Calculated properties

α-cristobalite SiO$_{2}$(101) slab with 4.9 single Si–OH groups per square nanometer of surface, reaction O-SiMe2Cl* + NH3 → O-SiMe2(NH2)* + HCl (co-reactant's ligand exchange; following O-H* + SiMe2Cl2 → O-SiMe2Cl* + HCl; the grafted Si is bonded to one O of the surface), 1.63 nm² cell by HSE06-D3(BJ)//r2SCAN+rVV10 with a ωB97M-V cluster correction (remark: r2SCAN+rVV10 missed its lab check on barriers; a higher saddle may lie on the way) → activation barrier (from the adsorbed state) 0.86 eV, transition-state energy (relative to the separated reactants) 0.18 eV, reverse barrier (from an intermediate) 0.64 eV, overall barrier (largest rise from any state to a later one, desorption included) 1.07 eV
surface-chlorinated monoclinic HfO$_{2}$($\bar{1}$11) (Cl coverage: 9.2 atoms/nm²), ligand transfer Cl* + Hhfac → hfac* + HCl, which hands hfac to a top Hf atom (originally bonded to 4 O and 3 Cl), 1.31 nm² cell by HSE06-D3(BJ)//r2SCAN+rVV10 (remark: r2SCAN+rVV10 missed its lab check on barriers; a far lower form of the product probably exists; a lower path may exist; includes the strain of a crowded layer; the saddle may be that of another motion) → reverse barrier (from the adsorbed products) 0.69 eV
bare TiC(100) surface, ordered monolayer of the carboxylic acid C9H18O2 (R-COOH → RCOO* + ½ H2, R = octyl), 5.36 molecules per nm², 1 per cell by rev-vdW-DF2 (remark: this kind of calculation missed its lab check; such tilts were far too large) → tilt of the tails from the surface normal 25 degrees
dissociation of AlH(CH$_{3}$)$_{2}$* into Al(CH$_{3}$)$_{2}$* and H* on the Al-terminated Al$_{3}$Ta(110) surface precovered with 17.2 Al atoms/nm², 1.4 nm² cell by r2SCAN+rVV10//rev-vdW-DF2 (remark: this method puts whole depositions too far uphill) → reaction energy (each species adsorbed separately) -0.12 eV
orthorhombic LiIr$_{3}$ in Imm2, averaged over orientations, single crystal with fully diffuse surfaces by r2SCAN with spin–orbit coupling + a Boltzmann size-effect model (remark: not checked against measurements; its bulk resistivity comes from a calculation that missed its lab check) → thin-film resistivity at 295 K (5 nm thick) 30.7 μΩ cm, thin-film resistivity at 295 K (10 nm thick) 25.6 μΩ cm, thin-film resistivity at 295 K (20 nm thick) 23.0 μΩ cm, thin-film resistivity at 295 K (50 nm thick) 21.5 μΩ cm
a Si dangling bond (backed by three N) with added F near the interface of Si3N4 on the polar faces of GaN, 5.1 Å into the amorphous Si3N4 from interface 2, the N face, (000-1), of GaN against Si3N4 by HISS (remark: one site in one model; the site was built around H, so may be tight; a lower structure may be missing; not checked against measurements) → binding energy (positive if bound) relative to a free F atom (charge 0 before and after) 6.68 eV, binding energy (positive if bound) relative to a free F atom (Fermi level at the VBM of GaN) 4.75 eV, binding energy (positive if bound) relative to a free F atom (Fermi level at mid-gap of GaN) 6.68 eV, binding energy (positive if bound) relative to a free F atom (Fermi level at the CBM of GaN) 6.10 eV
bilayer of GaSe-type GaInS2 (S-Ga-In-S from the bottom) on GaSe-type GaInS2 (S-In-Ga-S from the bottom) in AbbA CbbC stacking, sites lettered from the bottom, anions in capitals by rev-vdW-DF2 (remark: not checked against measurements) → valence band maximum relative to the vacuum above -6.422 eV, conduction band minimum relative to the vacuum above -5.030 eV
clean Al(111), C atom (in C2H5; bonded to 3 H and C) of reacted GaEt3 (split into C4H10Ga (on Al) and C2H5 (on Al)), coverage 0.91 per nm² by PBEsol ΔSCF on r2SCAN+rVV10 geometries (remark: its lab check passed, but had no case like this; other products may be lower) → core-level C 1s binding energy (from the Fermi level, calibrated to one measured line) 284.46 eV